DyTi2Ga4 (I4/mmm): calculated and measured properties

Lattice constant c
- calculated, PBEsol: 5.382 Å
- measured: 5.482 Å (YbMo2Al4 type)

Lattice constant a
- calculated, PBEsol: 6.677 Å
- measured: 6.717 Å (YbMo2Al4 type)